Calculated properties

At the DFT (r2SCAN) level, a Ga atom (bonded to 4 O; 3.41 Å from the defect) at an O vacancy holding one H (charge +1; as H on metal; the missing O was bonded to 1 In, 1 Ga and 1 Zn; nearest metals Ga at 2.0 Å, In at 2.1 Å, Zn at 2.7 Å, In at 3.1 Å and Ga at 3.4 Å) in amorphous InGaZnO4 (cooled at 270 K/ps) (remark: not checked against measurements; a learned potential made the glass; without the cell's charged background, about 0.2 eV higher per unit of positive charge; with the core hole its sign may differ) shows a Ga 1s binding energy shift without final-state effects, relative to the Ga average in the defect-free film of -0.07 eV and an initial-state contribution to the Ga 1s binding energy shift, referenced to the same atom with no defect present of 0.07 eV.